Computed values

Within LC-ωPBE-D3(BJ)/SMD//B3LYP-D4, splitting of Si(CH3)(OH)2–OSiH3 (a cluster mimicking low-k organosilica) at the Si–O bond by HF under aqueous conditions (plus 2 explicit H2O, etchant conc. 1 M, proceeding associatively) (remark: this method missed its lab check; the change with temperature is unreliable) is found to have a log10 of the pseudo-first-order Eyring rate constant per bond in s⁻¹ at 80 °C and 1 mol/L etchant of 0.4. H on N's site in wurtzite GaN (P63mc) (neutral, H relaxed off the site, like an interstitial beside a vacancy) was studied in r²SCAN + T-matrix (remark: not checked against measurements), where its minimum resonant phonon-scattering frequency, sharp or broad, from the phase shifts δ(ω) equals 2.7 THz. An ordered monolayer of the sulfonic acid C10H5F17O3S (R-SO3H → RSO3* + H*, R = 1H,1H,2H,2H-perfluorodecyl, H* on a surface anion) on clean AlN(10-10) (grafting density 2.16 molecules/nm², 1 per simulation cell) was studied in r²SCAN+rVV10 on rev-vdW-DF2 geometries (remark: not checked against measurements), where its reaction energy per molecule relative to the uncoated surface and gas-phase molecules (negative = favorable) equals -6.05 eV. Within HSE06, Mo on Sn's site in rutile SnO2 (P42/mnm) (net spin 0 μB at charge +2 and 1 μB at charge +1) is found to have a (2+/+) defect level above the top of the valence band of 1.22 eV and a (2+/+) defect level below the bottom of the conduction band of 1.64 eV. Within HSE06 on r²SCAN geometries, the metal atom (of those within 4 Å) whose 1s level changes most at interstitial H (charge +1) in amorphous mixed oxide of indium, gallium and zinc in the atomic proportions 1:4:1 (remark: such values missed their lab check; a learned potential made the glass; some sites include a lasting rearrangement of the glass) is found to have an arithmetic mean of the unsigned ⁶⁷Zn quadrupole couplings C_Q (eQV_zz/h) at 5 such zinc sites of 25.2 MHz, a minimum absolute nuclear quadrupole coupling constant C_Q of zinc-67 among 5 sites where that atom is zinc of 10.2 MHz, a largest absolute ⁶⁷Zn NQCC (C_Q) of 5 sites with Zn in that position of 44.6 MHz, a 1σ dispersion in the magnitude of C_Q (e²qQ/h) for ⁶⁷Zn over 5 zinc sites of 14.3 MHz, an arithmetic mean of the unsigned ⁷¹Ga quadrupole couplings C_Q (eQV_zz/h) at 24 such gallium sites of 20.0 MHz and a lower end of the range of unsigned ⁷¹Ga quadrupole couplings C_Q at 24 such gallium sites of 10.8 MHz. The 12 Zn atoms in amorphous mixed oxide of indium, gallium and zinc in the atomic proportions 2:3:1 (pristine, quenched model 4) was studied in HSE06 on r²SCAN geometries (remark: such values missed their lab check; a learned potential made the glass), where its mean abs(C_Q) of Zn-67 over all sites equals 21.6 MHz, its mean absolute value of C_Q (e²qQ/h) for ⁶⁷Zn in the 9 ZnO4 polyhedra equals 22.1 MHz and its mean absolute value of C_Q (e²qQ/h) for ⁶⁷Zn in the 3 ZnO5 polyhedra equals 20.2 MHz. Within r²SCAN+rVV10, the reaction Zr* + 4 F* + en(g) → ZrF4(en)(g) (en = ethylenediamine) at the added Zr atom (originally bonded to 6 F) on β-ZrF4(100) carrying one extra ZrF4 formula unit (1.54 nm² surface cell) (remark: not checked against measurements) is found to have an overall ΔE per removed atom of 0.13 eV. Cl substituting for Si at the coincidence interface of tetragonal MoSi2(110) with N-terminated WC-type TaN(0001) (one impurity atom per 0.71 nm², near-coincidence match of 4:9 surface cells, in-plane rotation 0.1°, misfit accommodated by straining TaN 2.8% and 2.5%) was studied in r²SCAN (remark: this method missed its lab check; an idealized interface, with no sites tried inside the TaN; the fracture surfaces are metastable; the host has moments that may be an artifact), where its Rice-Wang strengthening energy per solute atom (positive = strengthening, negative = embrittling), solute remaining on the TaN surface equals -2.84 eV and its change in work of separation per unit area, solute on the TaN fracture surface equals -0.64 J/m^2.